First-principles data

Formula & Space group & Functional & Calculated electronic band gap [eV] \\
\hline
trigonal Li$_{2}$ZrN$_{2}$ & #164 & HSE06@PBE & 2.95 \\